Computed values

Sr3Lu4O9 in No. 146; r2SCAN; largest linear electro-optic coefficient 2.54 pm/V; largest product of the cubed refractive index and the Pockels coefficient 18.9 pm/V; maximum electro-optic figure of merit n³r/ε (ε along the field) 0.99 pm/V